First-principles data

We ran MACE-MPA-0 (machine-learned potential) on TiAl in P-6m2 ((0001) biaxial strain, ε∥ = -3%, ε⊥ = 0) (remark: without LO-TO splitting) and found that its maximum zone-center phonon frequency (no LO-TO splitting) is 256 cm⁻¹.
We ran r2SCAN on RbCu4Te3 in P4/mmm and found that its enthalpy of formation is -0.33 eV per atom.